Crystal & Symmetry & System & Functional & Remark & Result \\
\hline
VGaO3 & Cmcm & (010) surface, 6.0 Å film & HSE06 hybrid DFT & not the ground state & ionization potential 5.40 eV \\
La$_{2}$NiSb & #62 & (010) slab, 9.0 Å thick & DFT (PBEsol) & - & workfunction 3.08 eV \\
Pt$_{2}$CuZn & #139 & - & DFT (PBEsol) & - & E$_{f}$ -0.37 eV atom⁻¹ \\
CoNiCu6 & P3m1 & - & r2SCAN meta-GGA & - & net magnetization 0.27 μ_B/atom \\
Cu$_{4}$Si$_{2}$SeS$_{5}$ & #8 & - & SCAN0 & - & computed bandgap energy 3.26 eV \\
MgZnSn$_{2}$As$_{4}$ & #82 & $\mathrm{Ga_{Sn}}$ center (site 1 of 2), sublattice concentration 1/10 & HSE06 hybrid DFT & doubtful: the k-mesh, or the interpolation on it, may be too coarse & computed maximum bandgap in the neighbourhood of the Fermi energy 0.983 eV \\
Cr2O3 & Immm & (010) surface, 3.9 Å film & HSE06 hybrid DFT & not the ground state & largest local spin magnetic moment μ$_{spin}$ 2.909 Bohr magnetons \\
Cs$_{4}$BeP$_{2}$ & #166 & (10$\bar{1}$0) slab, 5.2 Å thick & HSE06 hybrid DFT & - & computed smallest direct gap 0.412 eV \\
Ba5SnS6 & C2/m & - & r2SCAN meta-GGA & - & E$_{f}$ -2.09 eV atom⁻¹ \\
EuPdGe$_{3}$ & #107 & (100) slab, 6.6 Å thick & HISS & - & workfunction 4.13 eV \\
Na$_{2}$CaPbCl$_{6}$ & #146 & - & HSE06 hybrid DFT & - & computed maximum bandgap in the neighbourhood of the Fermi energy 5.411 eV; computed E$_{LUMO}$ − E$_{HOMO}$ 5.411 eV \\
wolframite-type ScTaO4 & P2/c & Hf substituting for Ta, 1 in 4 & DFT (PBEsol) & - & total spin magnetic moment of the cell 0.996 Bohr magnetons; largest local spin magnetic moment μ$_{spin}$ 0.115 Bohr magnetons \\